First-principles data

beta-Si3N4, pair made of a boron-on-silicon substitution and an oxygen-on-nitrogen substitution, on the N site with 3 Si neighbours at a mean 1.73 Å, net spin 0 μB at charge 0 and 1 μB at charge -1 | HSE06 (remark: one charge is never the lowest (negative U)) | ΔQ (0/-1) 1.35 amu^½ Å | ΔR_max between charge states 0 and -1 0.34 Å
amorphous In-Ga oxide (In:Ga = 2:1), O atom (neighbours Ga at 1.90 Å (which has 6 O), Ga at 1.93 Å (5 O), In at 2.06 Å (6 O)), defect-free, quenched sample 2, 1 eV broadening, energy scale calibrated to ZnO's measured peak | r²SCAN with half a core hole (remark: not checked against measurements; a learned potential made the glass) | X-ray absorption cross-section σ at O K-edge peak 1 of 3 0.87 Mb | σ_abs at O K-edge peak 2 of 3 0.86 Mb | photoabsorption cross-section σ at the 3rd of 3 O K-edge peaks 1.09 Mb
gaseous Mn(SiH3)(CO)4⁺, doublet, rearranged, cation of: tetracarbonyl(silyl)manganese | ωB97X-D3(BJ) | ZPE 1.675 eV
ZrSiO4 (space group I41/amd), F on O's site next to a vacancy of Zr, charge 0, spin 1/2, about C1 symmetry, nucleus: Zr with 8 O at 2.13 to 2.28 Å, 4.16 Å from the atom with the most spin | PBEsol on HSE06 geometries (remark: this charge is never the stable one; the isotropic part lacks core polarization) | ⁹¹Zr dipolar hyperfine term T (A∥ = a_iso + 2T) -0.20 MHz
the aqueous cleavage of the Si-Ge bond of Si(OH)3-Ge(SiH3)3 (a cluster model of SiGe) by HF2⁻, 3 further explicit waters, etchant at 1 mol/L, associative path | ωB97M-V/C-PCM//B3LYP-D4 (remark: this method missed its lab check; in ωB97M-V/SMD it lies below a neighboring minimum, so is no barrier from that side) | Gibbs free energy of TS2 (Si–Ge bond cleavage) relative to the separated reactants at 25 °C 25.9 kJ mol⁻¹
amorphous 5:1:6 indium-gallium-zinc oxide, In atom (bonded to 6 O; 2.67 Å from the defect) at interstitial H (charge +1; as a hydroxyl; nearest metals In at 2.4 Å, Zn at 2.5 Å, In at 2.6 Å, In at 2.7 Å and In at 3.0 Å) | r2SCAN (remark: not checked against measurements; a learned potential made the glass; without the cell's charged background, about 0.2 eV higher per unit of positive charge; with the core hole its sign may differ) | In 1s BE shift (initial state only) vs. mean In BE of the defect-free film 0.18 eV | ΔE_B(In 1s, initial state) with respect to the same site in the defect-free cell 0.17 eV
surface-hydroxylated (0001) α-Al2O3 (areal density of bridging OH = 15.3 nm⁻²), C atom (in a molecule with no bond to the surface; bonded to 3 H and N; one of 6 alike) of intact adsorbed SiH(NMe2)3, coverage 0.73 per nm² | r²SCAN on r²SCAN+rVV10 geometries | Bader atomic charge q(C) in the electronic ground state 0.34 e | Bader charge on C in the core-hole state, including the charge of the hole -0.79 e | increase in the adsorbate's Bader electron population with the core hole (an overestimate of the charge transfer) 0.07 | highest minus lowest initial-state C 1s core-level shift (CLS) among like atoms 0.26 eV
ordered In0.5Al0.5P (space group P-4m2), lithium-on-aluminum substitution | r2SCAN (remark: this charge state isn't settled) | QTAIM charge of the Li atom with the defect in the +2 charge state 0.88 e | QTAIM charge of the Li atom with the defect in the -2 charge state 0.86 e
amorphous 3:2:1 indium-gallium-zinc oxide, O atom (bonded to 3 In and 1 Ga; 3.14 Å from the defect) at interstitial H (charge +1; as a hydroxyl; nearest metals Zn at 2.3 Å, In at 2.4 Å, In at 2.6 Å, In at 2.7 Å and In at 3.5 Å) | r2SCAN (remark: not checked against measurements; a learned potential made the glass; without the cell's charged background, about 0.2 eV higher per unit of positive charge; with the core hole its sign may differ) | O 1s BE shift (initial state only) vs. mean O BE of the defect-free film 0.53 eV | ΔE_B(O 1s, initial state) with respect to the same site in the defect-free cell 0.12 eV
amorphous In-Zn-O with In:Zn = 1:1, In atom (with a share of the trapped electrons; neighbours O at 2.15, 2.26, 2.28 and 2.31 Å; nearest metal Zn at 2.63 Å; 3.48 Å from the defect) at interstitial H (charge -1; as a hydroxyl; nearest metals Zn at 2.5 Å, Zn at 2.5 Å, In at 2.6 Å, In at 2.9 Å and In at 3.1 Å) | LAK on r²SCAN geometries (remark: such values missed their lab check, which had only other elements; a learned potential made the glass; it may ionize in a larger cell; metals trap two of the electrons, and in HSE06 such forms are almost never as stable as charge +1; includes a lasting rearrangement of the glass) | quadrupole coupling constant C_Q of ¹¹⁵In -248 MHz | η (EFG) 0.22
bare Rh(111), Cl atom (bonded to Ga, and to Rh of the surface; one of 2 alike) of intact adsorbed GaCl3, coverage 1.01 per nm² | r²SCAN+rVV10 (remark: at best metastable, as a reacted form is lower) | bonded Cl–Ga distance 2.36 Å | Cl–Rh bond length to the surface 2.40 Å | height above the topmost non-hydrogen atom of the adsorbate-free surface 2.5 Å
4H-SiC (space group P63mc), pair made of a magnesium-on-silicon substitution and oxygen in an interstitial position, 4H polytype, charge -1, Cs symmetry | HSE06 at r²SCAN's lattice | bond length r(O–C) in the defect centre 1.349 Å
H-terminated InN(000-1), reaction SiH4(g) + H* → SiH3* + H2(g) (exchange with a surface group; the molecule's H atom bonds to the surface group's H atom, and the rest of the molecule stays on the surface) at a surface N atom, H on three top atoms in four, 1.30 nm² cell | r²SCAN+rVV10 | Bader atomic charge Q(N) of the reacting atom in the transition-state structure -1.45 e | Bader atomic charge Q(Si) of the reacting atom in the transition-state structure 2.84 e
α-cristobalite SiO2(101) with 4.9 × 10¹⁴ Si-CH3 cm⁻², etch step (*O)3Si(CH3) + HF(g) + NH3(g) → (*O)2SiF(CH3) + *OH + NH3(g) (HF breaking the Si-O back bond, with NH3 as the proton's relay), 1.63 nm² cell | HSE06-D3(BJ)//r²SCAN+rVV10 with a CCSD(T) cluster correction (remark: not checked against measurements; a better way to the gas may need less) | E_des of the gaseous product 0.13 eV
pristine Si0.5Ge0.5(100) with buckled dimers in a p(2×2) arrangement, surface Si atom (bonded to Si and 2 Ge, and to As of the adsorbate; 0.7 Å below the adsorbate-free surface's top heavy atom) beside intact adsorbed AsH3, coverage 0.82 per nm² | HSE06 ΔSCF on r²SCAN+rVV10 geometries (remark: its lab check passed, but had no case like this; one random arrangement of the alloy; at best metastable, as a reacted form is lower) | Si 2p3/2 core-level binding energy (CLBE, from the surface's pre-adsorption vacuum level, aligned to one measured peak) 104.75 eV | silicon 2p3/2 core-electron binding energy shift (ΔCEBE) from the same level in the substrate 0.53 eV
polar orthorhombic HfO2 (space group Pca21), pair made of a zirconium-on-hafnium substitution and a zirconium-on-hafnium substitution, charge -1, spin 1/2, about C1 symmetry, nucleus: Zr with 7 O at 2.08 to 2.27 Å, part of the defect and with the most spin | HSE06 (remark: not checked against measurements; the electron may be partly the host's own) | ⁹¹Zr nuclear quadrupole coupling constant (NQCC) 26.6 MHz | quadrupole asymmetry parameter 0.35
Ga2O3 in the amorphous phase, O atom (neighbours Ga at 1.86 Å (which has 4 O), Ga at 1.93 Å (5 O), Ga at 2.02 Å (5 O); 2.68 Å from the defect) at an O vacancy with one H 2.9 Å away (charge 0; as H on metal; the missing O was bonded to 3 Ga; the metals nearest to the vacant site are Ga at 1.4 Å, Ga at 1.8 Å, Ga at 2.6 Å, Ga at 3.4 Å and Ga at 3.5 Å) | LAK on r²SCAN geometries (remark: not checked against measurements; a learned potential made the glass; this form is never the stable one in HSE06) | ¹⁷O isotropic hfcc -94.0 MHz | principal ¹⁷O hyperfine coupling constant of smallest magnitude -70.0 MHz | ¹⁷O hyperfine principal value (intermediate in magnitude) -72.0 MHz | ¹⁷O HFC tensor principal value of greatest magnitude -139 MHz
Ni2Al3 (space group P-3m1), interstitial Cl, under 1 bar of Cl2, if no compound forms | PBEsol on rescaled r²SCAN geometries (remark: not checked against measurements; the lowest interstitial has a host atom off its site, which may take a high barrier to reach; in the undisturbed crystal it would dissolve less, bind to vacancies much more strongly and perhaps move faster) | log₁₀ c_eq (dissolved Cl atoms per host atom, T = 100 °C) -26.9 | log₁₀ c_eq (dissolved Cl atoms per host atom, T = 400 °C) -16.6 | log₁₀ c_eq (dissolved Cl atoms per host atom, T = 800 °C) -11.8
reaction Sc(MeCp)3* → Sc(MeCp)2* + (MeCp)* on Al/Sc-terminated Al3Sc(111) precovered with 6.9 H per nm², 2.03 nm² cell | r²SCAN+rVV10//rev-vdW-DF2 (remark: the same calculation in rev-vdW-DF2 missed its lab check on clean surfaces' barriers; the barrier may be too high, as the path starts above the reactants' lowest state; the surface itself rearranges; the search may have missed a lower arrangement of the layer; no saddle was found on the path; the clean surface's value is doubtful) | E_top − E_top(clean surface) for the proposed reaction path, both vs. gas phase 0.18 eV
a-HfO2/a-InGa3Zn2O8 stack, Ga vacancy with added H (charge +1; spin moment 1 μB; 1.4 Å into the amorphous InGa3Zn2O8 from the interface; nearest its centre are In at 0.9 Å, O at 1.3 Å and H at 1.9 Å) in a stack | PBEsol on HSE06 geometries (remark: atoms' shifts narrowly missed their lab check; one small model of the interface; includes a wider rearrangement of the stack; atoms move off their sites; the passivant doesn't stay bonded at the defect) | Hf 4f ΔBE due to the defect (initial state, single atom, r = 2.5 Å from the defect centre) 0.23 eV | initial-state O 1s BE shift due to the defect for the atom with the lower of 2 distinct values 3.0 Å from its center -0.58 eV | defect-induced chemical shift of the oxygen 1s binding energy (initial state, one atom, higher-valued of 2 environments at 3.0 Å from the defect centre) 3.43 eV | Zn 2p ΔBE due to the defect (initial state, single atom, r = 3.0 Å from the defect centre) 0.08 eV | Ga 2p ΔBE due to the defect (initial state, single atom, r = 3.3 Å from the defect centre) -0.26 eV | initial-state Zn 2p BE shift due to the defect for the atom with the lower of 2 distinct values 3.4 Å from its center -0.65 eV
rutile TiO2 (space group P42/mnm), oxygen monovacancy, charge 0, spin 1, about C1 symmetry, nucleus: Ti with 6 O at 1.98 to 2.05 Å, 7.52 Å from the atom with the most spin | DD-PBE0 on HSE06 geometries (remark: hardly checked against measurements for such a metal; much of the isotropic part may be the PAW potential's error; the orbital term is left out, and may be large) | A_iso(⁴⁷Ti) 11.2 MHz
amorphous Si28B6P4O75 (BPSG, 3 B : 2 P : 14 Si), reaction P-O + CH3OH → P-OCH3 + H-O of one molecule with one P-O bond, at one 1.57 Å bond picked as typical, with the attacked P bonded to 4 O, and the leaving O to 1 P and 1 Si at an angle of 163° to the bond | rev-vdW-DF2 on r²SCAN+rVV10 geometries (remark: the same calculation in r2SCAN+rVV10 missed its lab check on reaction energies; the glass is a bond-switching model) | ΔE_r with respect to the isolated gas molecule and the empty glass host (exothermic if < 0) 0.22 eV
hydroxylated hexagonal La2O3(0001), with 10.0 OH per nm², reaction OH* + NH3 → NH2* + H2O (surface group's replacement), 1.20 nm² cell | RPBE//r²SCAN+rVV10 (remark: not checked against measurements; the product isn't quite the equation's) | ΔE_rxn from the separated reactants to the separated products 1.35 eV | energy change from separated reactants to products still adsorbed on the surface 1.15 eV | desorption energy of the volatile product 0.20 eV
amorphous 4:2:3 indium-gallium-zinc oxide, Zn atom (with a share of the trapped electrons; neighbours O at 1.94 and 2.05 Å; H at 1.69 Å; nearest metal Ga at 2.46 Å; 1.45 Å from the defect) at an O vacancy with one H 2.2 Å away (charge -1; as H on metal; the missing O was bonded to 1 In, 1 Ga and 2 Zn; the metals nearest to the vacant site are Zn at 1.4 Å, Ga at 1.5 Å, Zn at 2.0 Å, In at 2.4 Å and Zn at 3.4 Å) | r2SCAN (remark: such values missed their lab check; a learned potential made the glass; it may ionize in a larger cell; metals trap two of the electrons, and in HSE06 such forms are almost never as stable as charge +1) | C_Q (e²qQ/h) of ⁶⁷Zn 11.5 MHz | η (EFG) 0.64
tetragonal ZrO2 in P42/nmc with Y at 12.5% and Ge at 6.25% of the cation sites and O vacancies at 3.12% of the O sites for charge neutrality, stress-free, one quasi-random Zr26Y4Ge2O62 cell | r²SCAN+rVV10 | average Bader charge of O -1.35 e
Si(100)-(2×1), with one H on each dimer atom, etch step (*Si)2SiBr2 + Br(g) → (*Si)SiBr3 + *Si• (Br• breaking the Si-Si back bond; once the site has reacted with 1 HBr), 1.18 nm² cell | RPBE//r²SCAN+rVV10 (remark: r2SCAN+rVV10 missed its lab check on barriers; a barrierless path may exist; a structure isn't fully relaxed; its electronic state is in doubt; semilocal DFT tends to lower or remove radicals' barriers; the path was followed in a higher electronic state; without the halogen atom's spin-orbit coupling) | E_TS relative to the separated reactants -0.62 eV
cubic SrTiO3 (space group Pm-3m), Li on Ti's site, with the pure elements as reservoirs | rev-vdW-DF2 with HSE06 band edges (remark: not checked against measurements) | defect formation energy at mid-gap 6.36 eV | equilibrium charge state for a mid-gap Fermi level -3 e
Al(iPr-amd)(CH3) adsorbed on Al/Cu-terminated η2-CuAl(001) (axes b < c < a), iPr-amd: N,N'-diisopropylacetamidinate | r²SCAN+rVV10//rev-vdW-DF2 (remark: the same calculation in rev-vdW-DF2 missed its lab check) | formation energy relative to Al(s), CH4(g), NH3(g) and H2(g) 5.30 eV
reactant complex (RC) of the protolysis TaI5(g) + H2O2(g) → Ta(OOH)I4(g) + HI(g), singlet | ωB97M-V//ωB97X-D3(BJ) (remark: not checked against measurements) | H − H(separated reactants) at 298 K -63.7 kJ mol⁻¹
amorphous In-Ga-Zn oxide (In:Ga:Zn = 2:1:2), Zn atom (bonded to 5 O; 3.19 Å from the defect) at interstitial H (charge -1; as a hydroxyl; nearest metals Zn at 2.5 Å, In at 2.8 Å, In at 3.0 Å, In at 3.1 Å and Zn at 3.2 Å) | HSE06 on r²SCAN geometries (remark: such values missed their lab check; a learned potential made the glass; metals trap two of the electrons, and in HSE06 such forms are almost never as stable as charge +1) | C_Q (e²qQ/h) of ⁶⁷Zn 22.0 MHz
LaAlO3 glass, reaction Al-O + H2S → Al-SH + H-O of one molecule with one Al-O bond, at one 1.78 Å bond picked as typical, with the attacked Al bonded to 4 O, and the leaving O to 2 Al and 2 La at angles of 95°, 100° and 135° to the bond | PBE0-D3(BJ) on r²SCAN+rVV10 geometries (remark: a learned potential made the glass; the molecule falls apart with no barrier) | theoretical HOMO–LUMO gap of the product cell at Γ 5.29 eV
amorphous In-Ga-O with In:Ga = 1:1, O atom (bonded to 2 In and 1 Ga at 1.84 to 2.11 Å), defect-free, quenched sample 7 | r²SCAN with semicore states (remark: such values missed their lab check; a learned potential made the glass) | C_Q (e²qQ/h) of ¹⁷O 4.15 MHz